[HSE06] o-HfO2 (space group Pca21), interstitial As: (-/3-) CTL above the VBM = 3.99 eV, (-/3-) CTL below the CBM = 2.09 eV